{"compound": "F6 Mg1 Zr1", "space_group": "Fm-3m", "method": "DFT (r2SCAN)", "density [g/cm³]": 2.99}
{"compound": "Co1 La2 Ni1 O6", "space_group": "R-3", "method": "r2SCAN+U", "density [g/cm³]": 7.13, "energy above competing phases [meV/atom]": -13}
{"compound": "Cs2 P2 S6", "space_group": "Immm", "method": "r2SCAN+rVV10", "density [g/cm³]": 2.94, "energy above competing phases [meV/atom]": -66, "cohesive energy [eV/atom]": 3.56}
{"compound": "LiScMg2Sn2", "space_group": "Fdd2", "method": "DFT (r2SCAN)", "density [g/cm³]": 3.65, "energy above competing phases [meV/atom]": 72, "cohesive energy [eV/atom]": 2.97}
{"compound": "Be3 F10 K2 Li2", "space_group": "Fdd2", "method": "r2SCAN+rVV10", "density [g/cm³]": 2.35, "energy above competing phases [meV/atom]": 19, "cohesive energy [eV/atom]": 4.88}
{"compound": "Li1 Mg2 Pt2 Sb2", "space_group": "P-4m2", "method": "DFT (r2SCAN)", "density [g/cm³]": 8.80, "energy above competing phases [meV/atom]": 35, "cohesive energy [eV/atom]": 3.82, "states at Fermi level [per eV per atom]": 0.20}
{"compound": "Cd1 Ge1 P2 S6", "space_group": "R3", "method": "r2SCAN+D4", "density [g/cm³]": 3.21}
{"compound": "K1 O1 Tl1", "space_group": "P21/m", "method": "r2SCAN+rVV10", "density [g/cm³]": 6.02, "cohesive energy [eV/atom]": 3.15}
{"compound": "B4 Cd2 Hf3", "space_group": "P-3m1", "method": "r2SCAN+rVV10", "density [g/cm³]": 10.91, "energy above competing phases [meV/atom]": 12, "cohesive energy [eV/atom]": 6.07, "states at Fermi level [per eV per atom]": 0.22}
{"compound": "Ca3S2Br2", "space_group": "R-3m", "method": "r2SCAN+rVV10", "density [g/cm³]": 3.08, "energy above competing phases [meV/atom]": 8, "cohesive energy [eV/atom]": 4.65}
{"compound": "Mo3Ir4Sn8", "space_group": "P-3m1", "method": "DFT (r2SCAN)", "density [g/cm³]": 11.28, "energy above competing phases [meV/atom]": 134, "cohesive energy [eV/atom]": 4.83, "states at Fermi level [per eV per atom]": 0.40}
{"compound": "Cs2CaSiO4", "space_group": "Pmn21", "method": "DFT (r2SCAN)", "density [g/cm³]": 4.32, "energy above competing phases [meV/atom]": -4, "cohesive energy [eV/atom]": 5.12}
{"compound": "Bi1 H1 Hf1 Nb2", "space_group": "Ama2", "method": "DFT (r2SCAN)", "density [g/cm³]": 11.47, "energy above competing phases [meV/atom]": 90, "cohesive energy [eV/atom]": 4.91, "states at Fermi level [per eV per atom]": 0.29}
{"compound": "N1 S1 Sc2", "space_group": "R-3m", "method": "DFT-PBEsol", "density [g/cm³]": 4.06, "states at Fermi level [per eV per atom]": 0.35}
{"compound": "trirutile ZnTa2O6", "method": "DFT (r2SCAN)", "density [g/cm³]": 8.42, "energy above competing phases [meV/atom]": 7, "cohesive energy [eV/atom]": 6.61}
{"compound": "BaAu2H2", "space_group": "P-6m2", "method": "DFT (r2SCAN)", "density [g/cm³]": 9.09, "cohesive energy [eV/atom]": 3.17, "states at Fermi level [per eV per atom]": 0.141}
{"compound": "Ag1 K2 Mg3 Sb3", "space_group": "P-6", "method": "DFT (r2SCAN)", "density [g/cm³]": 4.10, "energy above competing phases [meV/atom]": 31, "cohesive energy [eV/atom]": 2.50}
{"compound": "B4 Tc1 Ti2", "space_group": "Imm2", "method": "DFT (r2SCAN)", "density [g/cm³]": 6.04, "energy above competing phases [meV/atom]": 44, "cohesive energy [eV/atom]": 6.67, "states at Fermi level [per eV per atom]": 0.31}
{"compound": "LaCu6P2", "space_group": "P4/mmm", "method": "DFT (r2SCAN)", "density [g/cm³]": 7.34, "energy above competing phases [meV/atom]": 28, "cohesive energy [eV/atom]": 4.23, "states at Fermi level [per eV per atom]": 0.37}
{"compound": "Ba1 Cs1 I4 In1", "space_group": "P212121", "method": "DFT (r2SCAN)", "density [g/cm³]": 4.45, "energy above competing phases [meV/atom]": 28, "cohesive energy [eV/atom]": 3.00}
{"compound": "Ga2 Mg1 Te4", "space_group": "I-4", "method": "r2SCAN+rVV10", "density [g/cm³]": 5.01, "energy above competing phases [meV/atom]": -5, "cohesive energy [eV/atom]": 3.13}
{"compound": "I5 K1 O13", "space_group": "C2", "method": "DFT-PBEsol", "density [g/cm³]": 4.66}
{"compound": "Li1 Mn1 Te2", "space_group": "P4/mmm", "method": "DFT (r2SCAN)", "density [g/cm³]": 5.59, "energy above competing phases [meV/atom]": 117, "cohesive energy [eV/atom]": 2.97, "states at Fermi level [per eV per atom]": 0.38}
{"compound": "Br3 Cl6 Ga1", "space_group": "R32", "method": "rev-vdW-DF2", "density [g/cm³]": 2.73, "energy above competing phases [meV/atom]": 117}
{"compound": "Be4 Os1 Si1", "space_group": "F-43m", "method": "DFT (r2SCAN)", "density [g/cm³]": 7.82, "energy above competing phases [meV/atom]": -56, "cohesive energy [eV/atom]": 5.02, "states at Fermi level [per eV per atom]": 0.00}
{"compound": "Cd2 Ce1 F4 O2", "space_group": "P-3m1", "method": "r2SCAN+rVV10", "density [g/cm³]": 6.69, "energy above competing phases [meV/atom]": 22, "cohesive energy [eV/atom]": 4.73}
{"compound": "reedmergnerite (NaSi3BO8)", "measured": "density = 2.78 g/cm³ (reedmergnerite)", "method": "r2SCAN+rVV10", "density [g/cm³]": 2.82, "energy above competing phases [meV/atom]": 0, "cohesive energy [eV/atom]": 6.34}
{"compound": "Cd2 O6 Sc1 Ta1", "space_group": "P21/c", "method": "DFT (r2SCAN)", "density [g/cm³]": 7.59, "energy above competing phases [meV/atom]": -4, "cohesive energy [eV/atom]": 5.71}
{"compound": "Ga1 Li1 S2 Zn1", "space_group": "R3m", "method": "DFT (r2SCAN)", "density [g/cm³]": 3.70}
{"compound": "Rb2BeSe2", "space_group": "Ibam", "method": "r2SCAN+rVV10", "density [g/cm³]": 3.89, "energy above competing phases [meV/atom]": -42, "cohesive energy [eV/atom]": 3.42}
{"compound": "Ge1 Te2", "space_group": "I-42d", "method": "r2SCAN+rVV10", "density [g/cm³]": 5.36, "cohesive energy [eV/atom]": 3.04}
{"compound": "Li2HgBr4", "space_group": "I-42m", "method": "DFT-PBEsol", "density [g/cm³]": 4.46}